1. TiGe2O6 (C2/c), at 600 K: r²SCAN frequency at which the normalised accumulated lattice thermal conductivity reaches 50% 109 cm-1, frequency at which the normalised accumulated lattice thermal conductivity reaches 90% 492 cm-1
2. HfCaO3 (No. 148), T/K = 600: r²SCAN frequency at which the normalised accumulated lattice thermal conductivity reaches 50% 56 cm-1, frequency at which the normalised accumulated lattice thermal conductivity reaches 90% 192 cm-1
3. monoclinic Sr2SiO4, T/K = 300: r²SCAN frequency at which the normalised accumulated lattice thermal conductivity reaches 50% 54 cm-1, frequency at which the normalised accumulated lattice thermal conductivity reaches 90% 243 cm-1
4. PdO2 (No. 186), T/K = 600: r²SCAN+rVV10 frequency at which the normalised accumulated lattice thermal conductivity reaches 50% 139 cm-1, frequency at which the normalised accumulated lattice thermal conductivity reaches 90% 251 cm-1
5. Cr2AgYO8 (No. 82), T/K = 300: r²SCAN frequency at which the normalised accumulated lattice thermal conductivity reaches 50% 59 cm-1, frequency at which the normalised accumulated lattice thermal conductivity reaches 90% 250 cm-1
6. ordered CuGa0.5Al0.5SeS (No. 5), T/K = 300: r²SCAN frequency at which the normalised accumulated lattice thermal conductivity reaches 50% 34 cm-1, frequency at which the normalised accumulated lattice thermal conductivity reaches 90% 60 cm-1
7. Cr4FeAgSe8 (No. 216), T/K = 600: r²SCAN frequency at which the normalised accumulated lattice thermal conductivity reaches 50% 30 cm-1, frequency at which the normalised accumulated lattice thermal conductivity reaches 90% 109 cm-1
8. UNCl (No. 129), T/K = 600: r²SCAN frequency at which the normalised accumulated lattice thermal conductivity reaches 50% 91 cm-1, frequency at which the normalised accumulated lattice thermal conductivity reaches 90% 456 cm-1
9. CuLa3GeSe7 (No. 173), T/K = 600: r²SCAN+rVV10 frequency at which the normalised accumulated lattice thermal conductivity reaches 50% 32 cm-1, frequency at which the normalised accumulated lattice thermal conductivity reaches 90% 77 cm-1
10. PdNiCsF5 (No. 74), T/K = 300: r²SCAN+U frequency at which the normalised accumulated lattice thermal conductivity reaches 50% 112 cm-1, frequency at which the normalised accumulated lattice thermal conductivity reaches 90% 335 cm-1
11. MnNaAs (No. 129), T/K = 300: r²SCAN frequency at which the normalised accumulated lattice thermal conductivity reaches 50% 65 cm-1, frequency at which the normalised accumulated lattice thermal conductivity reaches 90% 154 cm-1
12. orthorhombic YF3 (Pnma), at 600 K: r²SCAN frequency at which the normalised accumulated lattice thermal conductivity reaches 50% 83 cm-1, frequency at which the normalised accumulated lattice thermal conductivity reaches 90% 239 cm-1
13. IrF3 (No. 227), T/K = 300: r²SCAN frequency at which the normalised accumulated lattice thermal conductivity reaches 50% 45 cm-1, frequency at which the normalised accumulated lattice thermal conductivity reaches 90% 185 cm-1
14. PdBiSbO6 (No. 163), T/K = 600: r²SCAN frequency at which the normalised accumulated lattice thermal conductivity reaches 50% 65 cm-1, frequency at which the normalised accumulated lattice thermal conductivity reaches 90% 247 cm-1
15. SnSiO3 (No. 148), T/K = 600: r²SCAN+rVV10 frequency at which the normalised accumulated lattice thermal conductivity reaches 50% 57 cm-1, frequency at which the normalised accumulated lattice thermal conductivity reaches 90% 308 cm-1
16. perovskite CoKF3, T/K = 300: r²SCAN+U frequency at which the normalised accumulated lattice thermal conductivity reaches 50% 101 cm-1, frequency at which the normalised accumulated lattice thermal conductivity reaches 90% 298 cm-1
17. Zn3TeSe2 (Cc), at 300 K: r²SCAN+rVV10 frequency at which the normalised accumulated lattice thermal conductivity reaches 50% 39 cm-1, frequency at which the normalised accumulated lattice thermal conductivity reaches 90% 91 cm-1
18. Mg2Cu3SbO6 (No. 167), T/K = 600: r²SCAN frequency at which the normalised accumulated lattice thermal conductivity reaches 50% 89 cm-1, frequency at which the normalised accumulated lattice thermal conductivity reaches 90% 265 cm-1
19. CuInCr4S8 (F-43m), at 300 K: r²SCAN frequency at which the normalised accumulated lattice thermal conductivity reaches 50% 42 cm-1, frequency at which the normalised accumulated lattice thermal conductivity reaches 90% 146 cm-1
20. Zr2Si (No. 140), T/K = 600: r²SCAN frequency at which the normalised accumulated lattice thermal conductivity reaches 50% 93 cm-1, frequency at which the normalised accumulated lattice thermal conductivity reaches 90% 130 cm-1
21. Sn2TiO4 (No. 135), T/K = 300: r²SCAN frequency at which the normalised accumulated lattice thermal conductivity reaches 50% 41 cm-1, frequency at which the normalised accumulated lattice thermal conductivity reaches 90% 258 cm-1
22. Ga2BaTe4 (No. 66), T/K = 300: r²SCAN+rVV10 frequency at which the normalised accumulated lattice thermal conductivity reaches 50% 30 cm-1, frequency at which the normalised accumulated lattice thermal conductivity reaches 90% 86 cm-1
23. BiGaNi2Zr2 (No. 122), T/K = 300: r²SCAN frequency at which the normalised accumulated lattice thermal conductivity reaches 50% 63 cm-1, frequency at which the normalised accumulated lattice thermal conductivity reaches 90% 138 cm-1
24. double perovskite IrLuSr2O6, T/K = 600: r²SCAN frequency at which the normalised accumulated lattice thermal conductivity reaches 50% 57 cm-1, frequency at which the normalised accumulated lattice thermal conductivity reaches 90% 173 cm-1